Calculated properties

Crystal  Case  Theory  Remark  Core-level Ti 2p3/2 binding-energy shift (relative to the substrate's own line) [eV]
clean TiN(100)  surface Ti atom (bonded to 5 N, and to O of the adsorbate; 0.5 Å above the adsorbate-free surface's top heavy atom; one of 3 alike) beside reacted O3 (split into 3 × O (on Ti)), coverage 0.86 per nm²  PBEsol ΔSCF on r²SCAN+rVV10 geometries  its lab check passed, but had no case like this; other products may be lower  0.00
chlorinated rutile TiO2(110), with 2.6 terminal Cl and 2.6 bridging Cl per nm²  surface Ti atom (bonded to 6 O; 2.3 Å below the surface's top heavy atom)  HSE06 ΔSCF on r²SCAN+rVV10 geometries  its lab check passed, but had no case like this; the substrate's Ti line converged slowly; less sure for a transition metal in a compound  -0.60